First-principles data

Q: What does B2GP-PLYP-D3(BJ)//ωB97X-D3(BJ) give for the gas-phase dissociative ionization e⁻ + TaO2 → TaO + O⁺ + 2 e⁻ (remark: not checked against measurements)?
A: The 0 K thermochemical limit for the reaction is 20.50 eV.

Task: estimate the PBE0-D3(BJ)//ωB97X-D3(BJ) result for the gas-phase electron-impact dissociative ionization e + CH2FCH=CH2 → CHFCHCH2⁺ + H + 2e (parent molecule: 3-fluoropropene).
Answer: 0 K thermochemical limit for the reaction 11.27 eV

Q: What does PBE0-D3(BJ)//ωB97X-D3(BJ) give for electron-impact dissociative attachment of ZrCl3(O2CH) gas forming ZrCl2(O2CH) and Cl⁻ (remark: not checked against measurements)?
A: The 0 K thermochemical limit for the reaction is 1.13 eV.

Q: What does ωB97M-V//ωB97X-D3(BJ) give for the gas-phase dissociative ionization e⁻ + Ir(acac)2 → Ir(acac)⁺ + acac + 2 e⁻ (acac: acetylacetonato) (remark: not checked against measurements)?
A: The 0 K thermochemical limit for the reaction is 11.79 eV.

Q: What does ωB97M-V//ωB97X-D3(BJ) give for the gas-phase dissociative electron attachment e⁻ + TeHPh → TeH⁻ + Ph (remark: not checked against measurements)?
A: The 0 K thermochemical limit for the reaction is 0.68 eV.

Q: What does ωB97M-V//ωB97X-D3(BJ) give for the gas-phase dissociative ionization e⁻ + SnOCl → SnO⁺ + Cl + 2 e⁻ (remark: not checked against measurements)?
A: The 0 K thermochemical limit for the reaction is 11.45 eV.

Task: estimate the r²SCAN-D4//ωB97X-D3(BJ) result for electron-impact dissociative attachment of MoOS2 gas forming MoOS and S⁻ (remark: not checked against measurements).
Answer: 0 K thermochemical limit for the reaction 2.24 eV

Task: estimate the r²SCAN-D4//ωB97X-D3(BJ) result for ion-pair production in the gas phase (e + LaBr2(NH2) → LaBr2⁺ + NH2⁻ + e) (remark: not checked against measurements).
Answer: 0 K thermochemical limit for the reaction 9.46 eV

Q: What does r²SCAN-D4//ωB97X-D3(BJ) give for the gas-phase dissociative electron attachment e⁻ + GaMe2(SiCl3) → GaMe(SiCl3) + CH3⁻ (remark: not checked against measurements)?
A: The 0 K thermochemical limit for the reaction is 3.05 eV.

Task: estimate the PBE0-D3(BJ)//ωB97X-D3(BJ) result for the gas-phase dissociative ionization e⁻ + ZrCpCl3 → ZrCl3⁺ + Cp + 2 e⁻ (remark: not checked against measurements).
Answer: 0 K thermochemical limit for the reaction 11.99 eV

Q: What does B2GP-PLYP-D3(BJ)//ωB97X-D3(BJ) give for the dissociative attachment of a free electron to MoO2(OH)2 (gas phase, products MoO(OH)2⁻ and O) (remark: not checked against measurements)?
A: The 0 K thermochemical limit for the reaction is 5.55 eV.

Q: What does B2GP-PLYP-D3(BJ)//ωB97X-D3(BJ) give for the gas-phase ion-pair formation e⁻ + ZnH(NiPr2) → Zn(NiPr2)⁺ + H⁻ + e⁻ (remark: not checked against measurements; a ground state's spin is unsure)?
A: The 0 K thermochemical limit for the reaction is 9.86 eV.

Task: estimate the r²SCAN-D4//ωB97X-D3(BJ) result for the gas-phase dissociative electron attachment e⁻ + EtCOMe → CH3C(O)CH2 + CH3⁻ (parent molecule: 2-butanone) (remark: not checked against measurements).
Answer: 0 K thermochemical limit for the reaction 3.33 eV

Task: estimate the ωB97M-V//ωB97X-D3(BJ) result for the gas-phase dissociative electron attachment e⁻ + Ru(MeCp)H → RuH + MeCp⁻ (remark: not checked against measurements).
Answer: 0 K thermochemical limit for the reaction 2.12 eV

Task: estimate the B2GP-PLYP-D3(BJ)//ωB97X-D3(BJ) result for the gas-phase dissociative ionization e⁻ + BMe3(NH3) → BMe2(NH3) + CH3⁺ + 2 e⁻ (remark: not checked against measurements).
Answer: 0 K thermochemical limit for the reaction 13.83 eV

Q: What does B2GP-PLYP-D3(BJ)//ωB97X-D3(BJ) give for the gas-phase ion-pair formation e⁻ + InMe(tBu) → In(tBu)⁺ + CH3⁻ + e⁻ (remark: not checked against measurements)?
A: The 0 K thermochemical limit for the reaction is 7.47 eV.